First-principles data

r2SCAN+rVV10 gives hexagonal Hf(0001) grown on cubic YZn(111) a work of separation per unit area of 2.89 J/m^2, a minimum interfacial distance of 2.76 Å and a contact potential across the interface of 0.818 eV. r2SCAN+rVV10 with HSE06 band edges gives P21/c La2Si2O7(011) on F-43m SiGe(110) a hole barrier from La2Si2O7 into SiGe of -2.38 eV and an electron barrier from SiGe into La2Si2O7 of 3.56 eV. r2SCAN+rVV10 gives trigonal Te(10-10) grown on tetragonal CsN3(112) a work of separation per unit area of 0.270 J/m^2, a minimum interfacial distance of 3.01 Å and an interface dipole barrier of 0.801 eV. r2SCAN+rVV10 predicts that tetragonal Ca2ZnN2(001) grown on tetragonal AlInAs2(100) [zincblende (110)] has a work of separation per unit area of 0.767 J/m^2, a minimum interfacial distance of 1.83 Å and an interface dipole barrier of -2.23 eV. r2SCAN+rVV10 with HSE06 band edges gives the body-centered cubic W(110)/cubic ZnAl2O4(100) interface, fit 2 (remark: this method failed a lab check: a barrier's change between two metals on one substrate) a Schottky barrier to the conduction band of 1.95 eV and a Schottky barrier to the valence band of 4.09 eV. HSE06+SOC gives GaAs/Al0.375Ga0.625As on GaAs(110) an electron barrier from GaAs into Al0.375Ga0.625As of 0.295 eV, a hole barrier from GaAs into Al0.375Ga0.625As of 0.212 eV, a calculated Eg(GaAs) of 1.30 eV and a calculated Eg(Al0.375Ga0.625As) of 1.81 eV. As measured, the interface of GaN with Ga2O3 has a valence band offset of 0.9 eV (GaN's edge is the higher, anodic oxidation, P-F plot). r2SCAN with hybrid band edges gives a-Ga2O3 on GaN (remark: a learned potential made the glass) a valence band offset (barrier for holes) of 1.08 eV. HSE06+SOC predicts that the InGaAs (In fraction 0.5)/MgSTe (Te fraction 0.25) heterojunction on In0.4375Al0.5625As(110) (remark: this method failed a lab check: barrier for electrons) has an electron barrier from In0.5Ga0.5As into MgS0.75Te0.25 of 1.01 eV. r²SCAN gives CaFe2O4-type calcium gallate a bulk modulus K of 190 GPa. r2SCAN+rVV10 predicts that tetragonal FePt(001) grown on tetragonal SrWO4(001) (remark: this method failed a lab check: work of separation) has a work of separation per unit area of 1.22 J/m^2. r2SCAN+rVV10 predicts that Cmcm CaTi2O4(001) on Fm-3m Cu(110), fit 4 has a work of separation per unit area of 1.69 J/m^2, a minimum interfacial distance of 2.63 Å and a contact potential across the interface of -1.75 eV. HSE06+SOC predicts that the In0.4375Ga0.5625As0.5625P0.4375/Al0.1875Ga0.8125As0.125P0.875 heterojunction on GaAs(001) has an electron barrier from In0.4375Ga0.5625As0.5625P0.4375 into Al0.1875Ga0.8125As0.125P0.875 of 0.157 eV, a hole barrier from In0.4375Ga0.5625As0.5625P0.4375 into Al0.1875Ga0.8125As0.125P0.875 of 0.255 eV, a calculated Eg(In0.4375Ga0.5625As0.5625P0.4375) of 1.28 eV and a calculated Eg(Al0.1875Ga0.8125As0.125P0.875) of 1.69 eV. r2SCAN+rVV10 with HSE06 band edges gives the face-centered cubic Pt(111)/orthorhombic Ca2Sn(100) interface (remark: this method failed a lab check: a barrier's change between two metals on one substrate) a Schottky barrier to the conduction band of 0.269 eV and a Schottky barrier to the valence band of 0.111 eV. r2SCAN+rVV10 gives 3C-Ag(110) grown on orthorhombic CaZrO3(010), fit 4 (remark: this method failed a lab check: work of separation) a work of separation per unit area of 0.941 J/m^2. r2SCAN+rVV10 gives cubic NaBr(100) grown on orthorhombic Sr3Sn2O7(100) a work of separation per unit area of 0.836 J/m^2, a minimum interfacial distance of 2.36 Å and an interface dipole barrier of 1.71 eV. r2SCAN+rVV10 with HSE06 band edges predicts that an orthorhombic Ag2BaSnSe4(001)/trigonal SiO2(01-11) stack has a hole barrier from Ag2BaSnSe4 into SiO2 of 4.14 eV and an electron barrier from SiO2 into Ag2BaSnSe4 of -2.85 eV. r2SCAN+rVV10 gives P63/mmc MoTe2(0001) on F-43m ZnTe(100), fit 2 a work of separation per unit area of 0.286 J/m^2, a minimum interfacial distance of 2.93 Å and an interface dipole barrier of -0.533 eV. r2SCAN+rVV10 with HSE06 band edges predicts that a cubic SrS(100)/rhombohedral NaInSe2(01-12) stack, fit 2 has a hole barrier from SrS into NaInSe2 of 1.09 eV and an electron barrier from NaInSe2 into SrS of 2.73 eV. r2SCAN+rVV10 predicts that C2/c Bi2Se3O10(110) on F-43m SiGe(110) has a work of separation per unit area of 1.01 J/m^2, a minimum interfacial distance of 1.67 Å and an interface dipole barrier of -0.0872 eV. r2SCAN+rVV10 predicts that rhombohedral CuFeO2(01-12) grown on defect chalcopyrite ZnIn2Se4(100) has a work of separation per unit area of 0.303 J/m^2, a minimum interfacial distance of 2.27 Å and an interface dipole barrier of 0.0104 eV. r2SCAN+rVV10 predicts that face-centered cubic Pt(111) grown on α-Tl(0001), fit 3 has a work of separation per unit area of 2.45 J/m^2, a minimum interfacial distance of 2.73 Å and a contact potential across the interface of 2.15 eV. r2SCAN+rVV10 gives orthorhombic YGe(111) grown on 1T-PtTe2(0001) a work of separation per unit area of 0.962 J/m^2, a minimum interfacial distance of 2.69 Å and a contact potential across the interface of -0.730 eV. r2SCAN+rVV10 with HSE06 band edges predicts that the hexagonal NiSb(10-11)/rhombohedral RbIO3(11-20) interface (remark: this method failed a lab check: a barrier's change between two metals on one substrate) has a Schottky barrier to the conduction band of 0.372 eV and a Schottky barrier to the valence band of 3.22 eV. r2SCAN+rVV10 gives Fm-3m TiN(100) on Pmc21 ScAlN2(100) [wurtzite (11-20)] a minimum interfacial distance of 2.03 Å and an interface dipole barrier of -1.38 eV. r2SCAN+rVV10 with HSE06 band edges predicts that Fm-3m CaO(100) on R-3m CdCN2(01-12) has a hole barrier from CaO into CdCN2 of -0.949 eV and an electron barrier from CdCN2 into CaO of 0.766 eV. r²SCAN predicts that cubic Zr3Pd4Bi4 in P-43m, no. 215 has a net spin moment of 0.00 μB/atom. r2SCAN+rVV10 gives 1L-PtSeTe/1L-BiClTe an adhesion energy of 12.7 meV Å⁻², a van der Waals gap of 3.80 Å and an interfacial dipole step ΔV of -0.0210 eV. r2SCAN+rVV10 gives hexagonal TiB2(0001) grown on rhombohedral Ca2Pt3O8(0001) (remark: this method failed a lab check: work of separation) a work of separation per unit area of 6.49 J/m^2. r²SCAN predicts that orthorhombic TiW in Cmmm, no. 65 has a shear modulus μ of 56 GPa and a modulus of elasticity of 154 GPa. r2SCAN+rVV10 predicts that 1L-SnSb2Te4/1L-In2Se3-oct (remark: unreliable, as it has next to no gap) has an adhesion energy of 14.3 meV Å⁻², a van der Waals gap of 3.52 Å and an interfacial dipole step ΔV of -0.235 eV. r2SCAN+rVV10 predicts that cubic LaZn(110) grown on MgCu2-type ZrW2(110), fit 2 has a work of separation per unit area of 3.41 J/m^2, a minimum interfacial distance of 2.57 Å and a contact potential across the interface of -0.927 eV. r2SCAN+rVV10 predicts that cubic HfC(100) grown on face-centered cubic Rh(111), fit 2 has a work of separation per unit area of 3.67 J/m^2, a minimum interfacial distance of 2.07 Å and a contact potential across the interface of -0.928 eV.